Calculated properties

Within rev-vdW-DF2 on r2SCAN+rVV10 geometries, the reaction Si-H + HCl → Si-Cl + H2 of one molecule with one Si-H bond in silicon-rich a-SiN:H ([H] = 13 at.%, cell composition Si₅₂N₅₆H₁₆) (at one 1.48 Å bond picked for a low transition state, with the attacked Si bonded to 1 H and 3 N, and the leaving H to 1 Si) (remark: the same calculation in r2SCAN+rVV10 missed its lab check on reaction energies; the glass is a bond-switching model) is found to have a reaction energy (from the free gas and the empty glass, with the by-product removed to the gas, negative if favourable) of -0.76 eV. Within rev-vdW-DF2, the reaction Ta(NH2)(Cp)* → Ta(NH2)* + (Cp)* on N-terminated ε-TaN(10-11) (remark: this method missed its lab check; the saddle has no imaginary mode on a rigid slab; the surface itself rearranges) is found to have an activation barrier from the adsorbed reactant of 2.39 eV. gaseous Sc(SMe)3 (name: tris(methanethiolato)scandium) was studied in binary-encounter-Bethe (BEB) theory on G0W0 levels//ωB97X-D3(BJ) (remark: not checked against measurements), where its total electron-impact ionization cross section at 10 eV equals 0.650 Å², its total electron-impact ionization cross section at 12 eV equals 2.85 Å², its total electron-impact ionization cross section at 15 eV equals 6.39 Å², its total electron-impact ionization cross section at 20 eV equals 12.4 Å², its total electron-impact ionization cross section at 30 eV equals 20.2 Å² and its total electron-impact ionization cross section at 50 eV equals 25.4 Å². a shorted metal-ferroelectric-metal structure of Pca2_1 Hf₀.₅Zr₀.₅O₂(001) with W(110) as top and bottom electrodes (8 cation planes thick, ordered alloy, bcc W strained to fit the film, abrupt single-domain model, polarization counted from cubic fluorite, with Mo in place of the metal of the electrode's first plane at its top interface, polarized toward the top interface, planes counted from the interface that the polarization points away from) was studied in r2SCAN+rVV10 (remark: not checked against measurements), where its density of states at the Fermi level in cation plane 7 equals 0.010 per eV per cation and its density of states at the Fermi level in cation plane 8 equals 0.19 per eV per cation. The reaction N-AlH2(NEtMe2)* + NH3 → N-AlH(NH2)(NEtMe2)* + H2 (co-reactant's ligand exchange; following N-H* + AlH3(NEtMe2) → N-AlH2(NEtMe2)* + H2; the grafted Al is bonded to one N and two NH2 of the surface) on AlN(10-10), with one NH2 on each top Al and one H on each top N (0.93 nm² cell) was studied in rev-vdW-DF2//r2SCAN+rVV10 (remark: not checked against measurements; a ligand had already left the adsorbed group, unlike in the equation; the reference surface relaxed to a lower form; the starting fragment isn't quite the equation's), where its adsorption energy before reaction (negative if bound) equals -0.32 eV, its reaction energy (from the separated reactants to the separated products) equals -0.64 eV, its reaction energy (from the separated reactants to the separated products, at the best site found) equals -0.68 eV, its reaction energy (from the separated reactants to the adsorbed products, before desorption) equals -0.72 eV and its desorption energy of the gaseous product equals 0.08 eV. gaseous Fe2(C4H14NSi2)4 in the saturated vapor over solid Fe2(C4H14NSi2)4 (C4H14NSi2 has SMILES C[SiH](C)[N-][SiH](C)C) (molecular crystal, space group P-1, 1 formula unit per primitive cell) was studied in PBE0-D4//rev-vdW-DF2 (remark: the same calculation in rev-vdW-DF2 missed its lab check on differences between like compounds; melting and decomposition are ignored; this method overstates metal-organics' vapor pressures, on average over tenfold; the crystal's bond lengths may be wrong, to judge by measurements), where its mole fraction (at the temperature where the vapor pressure is 1 Torr) equals 0.79. Ag on the Ga site in luzonite AlGa₃As₄ (P4̄3m) (an ordered alloy) was studied in HSE06 hybrid DFT, where its highest stable charge equals 0.00 e and its lowest stable charge equals -2 e. Within DD-PBE0 + transition-state theory with r2SCAN prefactors, hydrogen interstitial (H_i) in a-In-Ga-Zn-O with In:Ga:Zn = 1:4:1 (remark: a learned potential made the glass; the activation energy is too high, to judge by measurements) is found to have a standard deviation over samples of the activation energy of the defect's diffusivity (charge +1, 100 to 400 °C) of 0.13 eV. the gas-phase ion-pair formation e⁻ + NiCl2(OMe2) → NiCl(OMe2)⁺ + Cl⁻ + e⁻ was studied in CCSD(T)//ωB97X-D3(BJ) (remark: not checked against measurements), where its thermochemical threshold energy at 0 K equals 7.44 eV. Within harmonic transition-state theory on RPBE//rev-vdW-DF2, the reaction Ru(tmm)(CO)3* → Ru(CO)3* + tmm* on Al-terminated RuAl(100) precovered with 3.1 CH3CH(CH2)CH3 per nm² (1.61 nm² cell, tmm: trimethylenemethane) (remark: only an estimate, as no saddle converged; may be too fast, as any rise to the separated fragments isn't counted; the reactant is unbound in this method, so this means little) is found to have a log10 of the forward rate constant in s⁻¹ (200 °C) of -19.3, a log10 of the forward rate constant in s⁻¹ (300 °C) of -13.7 and a log10 of the forward rate constant in s⁻¹ (400 °C) of -9.8. decomposition of adsorbed Ir(CH₂CHCH₂)(CO)₃ to adsorbed Ir(CO)₃ and adsorbed CH₂CHCH₂ on Ir(211) with 7.7 preadsorbed O atoms per nm² (1.82 nm² cell) was studied in optB88-vdW//rev-vdW-DF2 (remark: the same calculation in rev-vdW-DF2 missed its lab check on clean surfaces' barriers; the barrier may be too high, as the path starts above the reactants' lowest state; a lower path may have been missed), where its energy of the transition state relative to the gas-phase reactant equals -1.09 eV. Within r2SCAN ΔSCF on HSE06 geometries, an Al atom (bonded to 5 O at 1.78 to 1.89 Å; 1.7 Å from the defect's centre; 4.2 Å into the amorphous Al2O3 from the interface at the Ga face (0001) of Al0.25Ga0.75N) at an O vacancy (charge +2; 2.7 Å into the amorphous Al2O3 from the interface at the Ga face (0001) of Al0.25Ga0.75N) in a stack of (0001) Al₀.₂₅Ga₀.₇₅N capped with Al₂O₃ (remark: atoms' shifts narrowly missed their lab check; one small model of the interface; the glass has partly ordered; the frozen core made Al's shifts 12% off in test molecules) is found to have a core-level Al 2p binding-energy shift (relative to the same atom without the defect) of 1.46 eV. Within HSE06 hybrid DFT, C on O's site next to Ta on Hf's site in monoclinic HfO2 (P21/c) (in its lowest form at each charge) (remark: not checked against measurements) is found to have a lowest principal value of the elastic dipole (positive if it expands the crystal) (charge -1, Fermi level at the valence band top) of -1.0 eV, a middle principal value of the elastic dipole (positive if it expands the crystal) (charge -1, Fermi level at the valence band top) of 1.1 eV and a highest principal value of the elastic dipole (positive if it expands the crystal) (charge -1, Fermi level at the valence band top) of 4.9 eV. A Cl atom (bonded to Si of the surface; one of 2 alike) of reacted NbCl5 (split into Cl3Nb (on Co and Si) and 2 × Cl (on Si)) on clean Si-Co-Si trilayer-terminated CoSi₂(111) (coverage 0.91 per nm²) was studied in PBEsol ΔSCF on r2SCAN+rVV10 geometries (remark: not checked against measurements; other products may be lower), where its core-level Cl 2p3/2 binding-energy shift (relative to Cl bonded to Nb in gaseous NbCl5, a mean over 5 such atoms, after adding the adsorbate-free surface's work function) equals -2.34 eV. A complex of a missing N atom and Ti on the Si site in β-Si₃N₄ (in its lowest form at each charge) was studied in HSE06 hybrid DFT (remark: the supercell may bias an open shell's anisotropy; not checked against measurements), where its transition level above the valence band top at a hydrostatic volume change of -1.5% (+1/0) equals 1.886 eV, its transition level above the valence band top at a hydrostatic volume change of +1.5% (+1/0) equals 1.851 eV, its transition level above the valence band top at -2% biaxial strain in the (001) plane (+1/0) equals 1.892 eV, its transition level above the valence band top at +2% biaxial strain in the (001) plane (+1/0) equals 1.872 eV, its transition level above the valence band top at -1% strain under uniaxial stress along [100] in the most favourable orientation (+1/0) equals 1.903 eV and its transition level above the valence band top at +1% strain under uniaxial stress along [100] in the most favourable orientation (+1/0) equals 1.904 eV. Within r2SCAN meta-GGA, Ir on Y's site in cubic Y2O3 (Ia-3) (on the 8a site with 6 O neighbours at a mean 2.28 Å) (remark: this charge state isn't settled) is found to have a distance from the Ir atom to its nearest neighbour, O (charge -4) of 2.06 Å and a displacement of the Ir atom from the lattice site (charge -4) of 1.40 Å. Within RPBE ΔSCF on r2SCAN+rVV10 geometries, an N atom (bonded to 2 C and Sn; one of 2 alike) of intact adsorbed Sn(NMe2)4 on bare W(110) slab (coverage 0.88 per nm²) (remark: not checked against measurements; at best metastable, as a reacted form is lower) is found to have a core-level N 1s binding-energy shift (relative to N bonded to 2 C and Sn in gaseous Sn(NMe2)4, after adding the adsorbate-free surface's work function) of -1.06 eV. Within binary-encounter-Bethe (BEB) theory on G0W0 levels//ωB97X-D3(BJ), gaseous Ga(SiH3)2 (name: bis(silyl)gallium) (remark: this method missed its lab check) is found to have a peak total electron-impact ionization cross section of 13.6 Å². Within optB88-vdW//rev-vdW-DF2, SiH₂I₂* on acac-precovered CoSi(100) (mixed Co–Si termination, 2.6 acac ligands/nm²) (1.56 nm² cell, acac: acetylacetonate) (remark: the same calculation in rev-vdW-DF2 missed its lab check on clean surfaces; it may split as it lands; an adsorbate has partly split; an adsorbed state may be short-lived; the clean surface's cell may differ in width) is found to have a change in adsorption energy from the clean surface (positive if weaker) of 1.12 eV. Within RPBE//r2SCAN+rVV10, the reaction SiH3Cl(g) → SiH3* + Cl* (dissociative adsorption; SiH3 goes to the Ge rest atom and Cl to the Ge adatom) at an adatom and the nearest rest atom (bare Ge and bare Ge) on clean Ge(111)-2×2 with adatoms (1.66 nm² cell) (remark: not checked against measurements) is found to have an adsorption energy before reaction (negative if bound) of 0.19 eV and a reaction energy (from the separated reactants to the product) of -0.39 eV. Within DD-r2SCAN + one-dimensional multiphonon theory with HSE06 coupling, a complex of Zn on the Ga site and Be on the Ga site in wurtzite GaN (P6₃mc) (net spin 1 μB at charge +1 and 0 μB at charge 0) (remark: one charge is never the lowest (negative U); from an extrapolated curve; such values missed their lab check badly, and real capture can be far faster) is found to have a direct multiphonon capture cross-section at 300 K (hole capture at charge 0) of 2.7e-15 cm². Within HSE06 hybrid DFT, a complex of Si on the In site and O on the P site in zinc blende InP (charge +1, spin 1/2, about Cs symmetry, nucleus: P with 4 In at 2.54 to 2.57 Å, 2.54 Å from the atom with the most spin, mean of 2 alike) (remark: this charge is never the stable one; the isotropic part lacks core polarization) is found to have an isotropic ³¹P hyperfine coupling a of 71.1 MHz and an axial ³¹P hyperfine coupling b (A∥ = a + 2b) of 15.7 MHz. Within DFT (PBEsol), a complex of Ti on the Mo site and O on the S site in 2H-MoS₂ (P6₃/mmc) (2H polytype, at the measured lattice, charge -2, Cs symmetry, local vibrational mode: the 2nd highest of 3) (remark: may lie within the host's longitudinal optical band) is found to have a harmonic wavenumber of 491 cm-1. Within HSE06 hybrid DFT, W on the Zr site in m-ZrO₂ (charge 0, spin 1, about C1 symmetry, nucleus: O with 3 Zr at 2.17 to 2.28 Å and 1 W at 2.20 Å, 2.2 Å from the atom with the most spin) is found to have an isotropic ¹⁷O hyperfine coupling a of 0.90 MHz, an axial ¹⁷O hyperfine coupling b (A∥ = a + 2b) of 1.86 MHz, a quadrupole coupling eQVzz/h of ¹⁷O of -1.62 MHz, a field-gradient asymmetry η of 0.42, a net spin on the atom (in its Voronoi cell) of 0.037 electrons and a net p spin on the atom (in its PAW sphere) of 0.005 electrons. A neutral Bi atom on Si's site in H-covered Si(001)-2×1, strained by −3.0% in its plane (2.22 nm² cell) was studied in HSE06-D3(BJ)//r2SCAN+rVV10 (remark: its k-points omit Γ, so the gap may be too wide; the dopant has lost some of that site's bonds), where its calculated gap of the thin slab with its surface states (with Bi in the top atomic layer) equals 1.32 eV, its highest occupied level of the slab (with Bi in the top atomic layer, relative to vacuum) equals -5.06 eV and its lowest unoccupied level of the slab (with Bi in the top atomic layer, relative to vacuum) equals -3.74 eV. Within r2SCAN+rVV10, the reaction O-SiH2(NEt2)* + H2O → O-SiH2(OH)* + HNEt2 (co-reactant's ligand exchange; following O-H* + SiH2(NEt2)2 → O-SiH2(NEt2)* + HNEt2; the grafted Si is bonded to one O of the surface) on hydroxylated α-Al₂O₃(0001) with 15.3 bridging OH per nm² (1.37 nm² cell) (remark: this method missed its lab check on barriers; a higher saddle may lie on the way) is found to have an activation barrier (from the adsorbed state) of 1.82 eV, a transition-state energy (relative to the separated reactants) of 1.13 eV and a reverse barrier (from the adsorbed products) of 2.12 eV. Within HSE06 on r2SCAN geometries, an In atom (bonded to 6 O; 2.62 Å from the defect) at interstitial H (charge -1; as H on metal; nearest metals Zn at 1.6 Å, In at 2.1 Å, In at 2.6 Å, In at 3.0 Å and In at 3.4 Å) in amorphous In-Ga-Zn oxide (In:Ga:Zn = 2:1:2) (remark: such values missed their lab check, which had only other elements; a learned potential made the glass; usually not the lowest form at this charge) is found to have a quadrupole coupling C_Q of ¹¹⁵In of 246 MHz. Within DD-PBE0 on HSE06 geometries, interstitial W in zinc-blende GaAs (F-43m) (charge +3, spin 3/2, about Td symmetry, nucleus: As with 4 Ga at 2.45 to 2.47 Å, 6.33 Å from the atom with the most spin, mean of 24 alike) (remark: the isotropic part lacks core polarization) is found to have an isotropic ⁷⁵As hyperfine coupling a of 0.50 MHz and an axial ⁷⁵As hyperfine coupling b (A∥ = a + 2b) of 0.43 MHz. Within HSE06 on r2SCAN geometries, an O atom (neighbours Ga at 1.83 Å (which has 3 O), Zn at 1.95 Å (4 O), Zn at 1.99 Å (4 O); 2.48 Å from the defect) at an O vacancy holding one H (charge 0; as H on metal; the missing O was bonded to 1 Ga and 2 Zn; nearest metals Zn at 1.8 Å, Zn at 2.1 Å, Zn at 2.7 Å, Ga at 2.7 Å and Zn at 2.8 Å) in amorphous ternary oxide containing gallium and zinc in a mole ratio of 1 to 5 (remark: not checked against measurements; a learned potential made the glass; this form is never the stable one in HSE06) is found to have an isotropic ¹⁷O hyperfine coupling of -83.0 MHz, a principal ¹⁷O hyperfine value (smallest in size) of -60.0 MHz, a principal ¹⁷O hyperfine value (middle in size) of -60.0 MHz and a principal ¹⁷O hyperfine value (largest in size) of -128 MHz. Vanadium on the In site in tetragonal AlInP₂ (P4̄m2) was studied in DD-RSH-CAM, where its distance from the V atom to its nearest neighbour, P (charge 0) equals 2.42 Å, its displacement of the V atom from the lattice site (charge 0) equals 0.01 Å, its distance from the V atom to its nearest neighbour, P (charge -1) equals 2.48 Å and its displacement of the V atom from the lattice site (charge -1) equals 0.11 Å. the aqueous oxidation of the Si-H bond of SiH2(GeH3)-H (a cluster model of SiGe) by ClO⁻ (3 further explicit waters, etchant at 1 mol/L, multistep oxidation) was studied in PBE0-D3(BJ)/SMD//B3LYP-D4 (remark: this method missed its lab check; only the oxidant's O transfer was searched, and its Cl transfer may be much faster), where its Gibbs energy barrier at 25 °C (largest rise from the reactants or any minimum reached first) equals 70.4 kJ/mol and its log10 of the Eyring rate per bond in s⁻¹ (25 °C, 1 mol/L of etchant) equals 0.5. a single Cu adatom on two layers of pseudomorphic Ni on Ru(0001) was studied in transition-state theory on PBEsol (remark: not checked against measurements; the search for paths was incomplete; the adatom is metastable, as it's lower once it enters or rearranges the surface; a saddle lies slightly off the traced path; it's partly embedded in the top layer; the added element's arrangement is assumed; the prefactor is assumed, and may be tenfold off), where its rate per path of exchange with a surface atom (25 °C) equals 9.3e+09 s⁻¹, its rate per path of exchange with a surface atom (100 °C) equals 3.2e+10 s⁻¹ and its rate per path of exchange with a surface atom (250 °C) equals 1.4e+11 s⁻¹.